Calculated properties

crystal  symmetry  functional  remark  net magnetic moment [μB/atom]
W23RuRh48  Pm  r²SCAN  -  0.00
BeGeN₂  Pmc2₁, No. 26  HSE06  -  0.00
Rb2Sn2O3  R-3m  rev-vdW-DF2  -  0.00
Sr2BiVO6  Cmc21  HSE06  -  0.00
LiLa(CO3)2  C2/c  r2SCAN+rVV10  -  0.00
MgHg₂S₃  Imm2, No. 44  r2SCAN+rVV10  -  0.00
Zn₃TeSe₂  Imm2, No. 44  r2SCAN+rVV10  -  0.00
Ag₁₆Cd₈IrSi₇O₃₂  P1, No. 1  r²SCAN  -  0.00
ZrGe₂O₆  C2/c, No. 15  r²SCAN  -  0.00
Ca₂Sn₂O₅Cl₂  I4/mmm, No. 139  r2SCAN+rVV10  -  0.00
α-rhombohedral elemental boron  -  r²SCAN  -  0.00
Pr₅Ge₂Te₂  Cmce, No. 64  r2SCAN+rVV10  4f moments left out  0.00
CaGeO₃ (calcium metagermanate)  Cmcm, No. 63  r2SCAN+rVV10  -  0.00
FeSb₃O₆  Cmc2₁, No. 36  r2SCAN+U  -  0.00
Mg₃Ga₂O₆  I4/mmm, No. 139  r²SCAN  -  0.00
Lu₂Mn₁₂P₇  P6̄, No. 174  r²SCAN  -  0.00